Simulation summary

[LDA] Pb5SnS2Te4 [No. 6], neutral point defect Pb_Te (site 3 of 4), 24-atom simulation cell (remark: doubtful: the moment doesn't fit the electron count, so bands are partly filled on this k-mesh): total spin magnetic moment of the cell = 1.196 μB, maximum site-projected spin moment = 0.541 μB
[BEEF-vdW] TlCrO2Cl2 [No. 25], point defect Co_Cr, site fraction 1/4: total spin magnetic moment of the cell = 11 μB, maximum site-projected spin moment = 2.717 μB
[r²SCAN+D3(BJ)-ATM] CaIn2Te4 (calcium indium telluride) [No. 66], point defect Bi_Te (site 2 of 2), site fraction 1/16: total spin magnetic moment of the cell = 1 μB, maximum site-projected spin moment = 0.353 μB
[M06-SX] VPt2S6 (vanadium platinum sulfide) [No. 164], point defect Sb_V, site fraction 1/4: total spin magnetic moment of the cell = 3.778 μB, maximum site-projected spin moment = 1.505 μB
[PBEsol] Ga4P3Sb [No. 160], neutral point defect V_P (site 2 of 3), 32-atom simulation cell (remark: doubtful): total spin magnetic moment of the cell = 0.484 μB, maximum site-projected spin moment = 0.046 μB
[PBEsol] Mg2Ac4Ni2O11N [No. 123], middle pair: total spin magnetic moment of the cell = 2 μB, maximum site-projected spin moment = 0.521 μB
[PBEsol] double perovskite Ba2CdWO6 [Fm-3m], Li substituting for Cd, 1 in 4 (remark: doubtful): total spin magnetic moment of the cell = 0.996 μB
[GAM] MgIn2SnO6 (magnesium indium tin oxide) [No. 146], neutral point defect Mg_In (site 2 of 2), 40-atom simulation cell: total spin magnetic moment of the cell = 1 μB, maximum site-projected spin moment = 0.086 μB
[r²SCAN+rVV10] KSbP2O8 [No. 148], point defect As_O (4-fold site), site fraction 1/32: total spin magnetic moment of the cell = 1 μB, maximum site-projected spin moment = 0.343 μB
[TASK] Cs2Fe2TeI7 [P1], middle pair (remark: not the ground state; doubtful: the run may have ended in a false, metastable or unconverged electronic or spin state): total spin magnetic moment of the cell = 20 μB, maximum site-projected spin moment = 3.857 μB
[PBEsol] KCdBiCl6 (potassium cadmium bismuth chloride) [No. 149], neutral point defect V_Cl, 27-atom simulation cell: total spin magnetic moment of the cell = 1 μB, maximum site-projected spin moment = 0.354 μB
[PBEsol] ZnS (zinc sulfide) [No. 156], point defect C_S (site 8 of 8), site fraction 1/24 (remark: doubtful: the moment doesn't fit the electron count, so bands are partly filled on this k-mesh): total spin magnetic moment of the cell = 1.75 μB, maximum site-projected spin moment = 0.581 μB
[BEEF-vdW] Ba4Au2AsP [No. 10], neutral point defect V_As, 32-atom simulation cell (remark: doubtful: the moment doesn't fit the electron count, so bands are partly filled on this k-mesh): total spin magnetic moment of the cell = 0.703 μB, maximum site-projected spin moment = 0.008 μB
[TASK] MgCd2SSe2 [No. 8], point defect Bi_Se (site 4 of 4), site fraction 1/12: total spin magnetic moment of the cell = 0.988 μB, maximum site-projected spin moment = 0.341 μB
[r²SCAN] Ti3Co4Ni2Al3 intermetallic [No. 99], neutral point defect Co_Ni (13-fold site), 48-atom simulation cell (remark: doubtful): total spin magnetic moment of the cell = 8.321 μB, maximum site-projected spin moment = 1.467 μB
[HLE16] chalcopyrite CuInTe2, point defect Ti_In, site fraction 1/10: total spin magnetic moment of the cell = 0.999 μB, maximum site-projected spin moment = 1.497 μB
[mBEEF] Sr3Sn2O7 [Cmcm], K substituting for Sr (5-fold site), 1 in 12: total spin magnetic moment of the cell = 0.999 μB, maximum site-projected spin moment = 0.091 μB
[r²SCAN+rVV10] ZrNbMn2 intermetallic [No. 225], point defect W_Nb, site fraction 1/8 (remark: doubtful): total spin magnetic moment of the cell = 3.317 μB
[HSE06] In5GaP5As [No. 25], neutral point defect V_P (site 1 of 5), 24-atom simulation cell (remark: doubtful): total spin magnetic moment of the cell = 0.000 μB, maximum site-projected spin moment = 0.001 μB
[r²SCAN+rVV10] HgZnC4N4Se4 [No. 82], point defect B_C, site fraction 1/8: total spin magnetic moment of the cell = 1 μB, maximum site-projected spin moment = 0.250 μB
[r²SCAN] CsSc3Cu2Te6 (cesium scandium copper telluride) [No. 12], neutral point defect Sc_Te (next to 3 Cu and 2 Sc), 36-atom simulation cell (remark: doubtful: the moment doesn't fit the electron count, so bands are partly filled on this k-mesh): total spin magnetic moment of the cell = 2.475 μB, maximum site-projected spin moment = 0.814 μB
[r²SCAN+rVV10] Ag2InGaSe2Te2 [No. 5], point defect Sb_Se, site fraction 1/8: total spin magnetic moment of the cell = 1 μB, maximum site-projected spin moment = 0.241 μB
[optB88-vdW] LiSrBi intermetallic [No. 62], neutral point defect V_Bi, 24-atom simulation cell (remark: doubtful: the moment doesn't fit the electron count, so bands are partly filled on this k-mesh): total spin magnetic moment of the cell = 0.839 μB, maximum site-projected spin moment = 0.025 μB
[PBEsol] CsNiC2N2Br [No. 139], neutral point defect V_N, 28-atom simulation cell (remark: doubtful: the cell isn't fully relaxed): total spin magnetic moment of the cell = 3 μB, maximum site-projected spin moment = 1.339 μB